Simulation summary

compound & system & theory & remark & result \\
\hline
vacant O site near the boundary between non-crystalline SiO2 and non-crystalline InGaZnO4 (model 2) & 0.5 Å into the a-InGaZnO4 from interface 1 & HISS & one site in one model; one charge is only metastable; the glass itself may hold the carrier; includes a wider rearrangement of the stack; a lower structure may be missing; the same calculation in HSE06 missed its lab check & transition level above valence band of amorphous InGaZnO4 (+2/+1) 3.72 eV \\
an O vacancy near the interface of amorphous Al2O3 on amorphous InGaZnO4 & 2.5 Å into the amorphous InGaZnO4 from interface 2 & HISS & one site in one model; the glass itself may hold the carrier; a nearby site is lower; a lower state of another sort isn't counted; a lower structure may be missing; the same calculation in HSE06 missed its lab check & transition level above valence band of amorphous InGaZnO4 (+2/0) 2.80 eV \\